{"formula": "InGaZnO4 in a low-density amorphous state at 5.24 g/cm³", "case": "In atom (with a share of the trapped electrons; neighbours O at 2.15, 2.29, 2.31 and 2.54 Å; nearest metal In at 2.86 Å; 3.44 Å from the defect) at interstitial H (charge -1; as a hydroxyl; nearest metals In at 2.6 Å, Zn at 2.6 Å, Ga at 3.0 Å, Ga at 3.0 Å and Ga at 3.1 Å)", "xc": "LAK ΔSCF on r²SCAN geometries", "remark": "not checked against measurements; a learned potential made the glass; metals trap two of the electrons, and in HSE06 such forms are almost never as stable as charge +1; without the cell's charged background, about 0.2 eV higher per unit of positive charge", "core-level In 3d binding-energy shift (relative to its element's mean in the defect-free film) [eV]": -0.17}